Computed values

## Ge2STe (space group R3m)
r²SCAN results
remark: doubtful: it relaxed to a cell whose proportions differ from the given one's by over 8%
calculated energy band gap: 0.7 eV

## trigonal TaWMo$_2$C$_4$ (space group P3m1, No. 156), at 3 GPa
LAK results
DOS near E$_F$ (about ±0.2 eV): 0.314 states/eV per atom

## orthorhombic CrFeB$_8$ (space group Pmn2$_1$, No. 31), at 8 GPa
SG4 results
DOS near E$_F$ (about ±0.4 eV): 0.236 states/eV per atom

## triclinic Cs$_2$NaLi$_2$Br$_5$ (space group P1, No. 1), +3% uniaxial strain along [100], other dimensions held
r²SCAN results
m$_h$* (harmonic average over directions): 2.014 m_e